r²SCAN+SOC predicts that Si substituting for Ga in In3Ga2AlAs6 (Pmm2) (1 in 4) has a theoretical largest energy gap near the Fermi level of 0.324 eV and a theoretical HOMO-LUMO energy gap ΔEHL of 0.000 eV.